Simulation summary

lead sulfide (PbS) (No. 160) / DFT-PBE / E_form -0.4 eV per atom [experiment: PbS (Fm-3m): formation enthalpy = -100 kJ/mol (298 K)]
Cr2OF5 (No. 119) / r²SCAN+U / E_form -2.7 eV per atom
CsAgBr2 (No. 63) / DFT-PBE / E_form -1.1 eV per atom
Bi2VO5 (No. 107) / r²SCAN+U / E_form -1.8 eV per atom
Sc2B3C5 (No. 26) / DFT-PBE / E_form -0.4 eV per atom
Ba4CaPtIn2 (No. 69), spin polarization neglected / DFT-r2SCAN / E_form -0.5 eV per atom
Co2SbTe (P-6m2) / DFT-r2SCAN / E_form 0.0 eV per atom
LiClO4 (F-43m) / DFT-PBE / E_form -0.3 eV per atom [experiment: LiClO4 (Pnma): formation enthalpy = -381 kJ/mol (298.15 K)]
CaCo2Sb2 (P4/nmm) / DFT-PBE / E_form -0.3 eV per atom
Ag2SnBr6 (No. 162) / r²SCAN+rVV10 / E_form -0.6 eV per atom
Co7Ni3Ga4 (No. 146) / DFT-r2SCAN / E_form 0.0 eV per atom
Ta3MoS8 (No. 160) / r²SCAN+rVV10 / E_form -1.1 eV per atom
Ta5Te4S4 (No. 216) / DFT-PBE / E_form -0.5 eV per atom
VReBr6 (R-3) / r²SCAN+U / E_form -0.6 eV per atom
NiCoO2 (No. 166) / DFT-r2SCAN / E_form -1.1 eV per atom
CuBeAs (F-43m) / HSEsol / E_form -0.1 eV per atom